Within r²SCAN, BaSrSnGe (barium strontium tin germanide) (Amm2) (remark: metallic, and in good metals electrons carry most of the heat) is found to have an electronic thermal conductivity by Wiedemann Franz at 300 K of 14 W/(m K), a bulk over shear modulus of 1.53, a longitudinal sound speed of 3.58 km/s, a transverse sound speed of 2.12 km/s, a mean sound speed of 2.34 km/s, a Debye temperature of 215 K and a minimum lattice thermal conductivity of 0.41 W/(m K).